Calculated properties

## bare Cu(111), W atom (in C4O4W; bonded to 4 C, and to 4 Cu of the surface) of the adsorbed product of the step W(CO)5* → W(CO)4* + CO* (earlier: W(CO)6 dissociates at its bond to CO), coverage 1.14 per nm²
r²SCAN+rVV10 results
remark: the product may have lower forms
shortest bond length W-C: 1.96 Å
longest bond length W-C: 2.05 Å
shortest bond length W-Cu (to the surface): 2.52 Å
longest bond length W-Cu (to the surface): 2.92 Å
height above the adsorbate-free surface's top heavy atom: 2.1 Å

## bare Ir(111) slab, W atom (in C5O5W; bonded to 5 C, and to 3 Ir of the surface) of the adsorbed product of the step W(CO)6 → W(CO)5* + CO*, adsorbed at an areal density of 0.98/nm²
r²SCAN+rVV10 results
remark: the product may have lower forms
shortest bond length W-C: 2.02 Å
longest bond length W-C: 2.19 Å
shortest bond length W-Ir (to the surface): 2.63 Å
longest bond length W-Ir (to the surface): 2.77 Å
height above the adsorbate-free surface's top heavy atom: 2.3 Å